{"formula": "Rb3Ce2HgS6", "sg": "C2/m", "xc": "r2SCAN+rVV10", "Fermi-level DOS including spin-orbit effects [per eV per atom]": 0.90}
{"formula": "hexagonal close-packed Ni", "xc": "DFT (r2SCAN)", "bulk modulus B [GPa]": 215, "experiment": "Ni (phase not stated): bulk modulus = 184.9 GPa (single crystal, 220 K, cubic, derived from single-crystal elastic constants)"}
{"formula": "AgAu3Zn2", "sg": "Cmmm", "xc": "DFT (r2SCAN)", "electronic DOS at the Fermi energy [per eV per atom]": 0.24}
{"formula": "strontium cobalt oxide (SrCoO3)", "sg": "R-3m", "xc": "r2SCAN+U", "real part ε_1 of the complex permittivity for 633 nm light": -3.7, "imaginary part of the dielectric function at 633 nm": 9.2}
{"formula": "LuYO3", "sg": "P63/mmc", "xc": "hybrid DFT (HSE06)", "computed energy gap [eV]": 4.81}
{"formula": "calcium magnesium silicide (CaMg14Si)", "sg": "Amm2", "xc": "DFT (r2SCAN)", "width of the hyperbolic frequency range [eV]": 0.00, "average imaginary part of the interband relative permittivity (800–2500 nm)": 77}
{"formula": "Y2Co2SnGeC", "sg": "Cm", "xc": "DFT (r2SCAN)", "NN Co–C separation [angstrom]": 1.75, "NN Co–Ge separation [angstrom]": 2.37, "NN Co–Sn separation [angstrom]": 2.51, "NN Y–C separation [angstrom]": 2.58}
{"formula": "ScTi2In4", "sg": "I4/mmm", "xc": "DFT (r2SCAN)", "Ti quadrupolar coupling magnitude [MHz]": 14.9, "max. NQR freq. (Ti) [MHz]": 3.19, "principal component of the electric field gradient at the indium site [×10²¹ V/m²]": -12.7, "asymmetry parameter of the electric field gradient at In": 0.02, "In quadrupolar coupling magnitude [MHz]": 236, "max. NQR freq. (In) [MHz]": 39.4}